KAuTe(11-24) (P6₃/mmc) | RPBE (remark: relaxed again to a c axis 7% longer than its try's) | RPBE-calculated hydrogen adsorption energy ΔE_H*: 0.58 eV | OOH adsorption energy using the revised PBE functional of Hammer, Hansen and Nørskov: 3.934 eV | DFT-RPBE adsorption energy of atomic hydrogen minus that of OOH: -3.35 eV
Cu2ZnSnTeSe3 (Cm), share: 10 | HSE06 with 10% exact exchange | E_g (HSE06, α = 10%): 0.00 eV
8H-silicon carbide | r2SCAN+rVV10 | formation energy per atom: -0.3 eV/atom [measured: SiC (phase not stated): formation enthalpy -65 kJ/mol (298 K)]
Ta₅Sb₄(110) (I4/m) | RPBE | CO adsorption energy using the revised PBE functional of Hammer, Hansen and Nørskov: -1.27 eV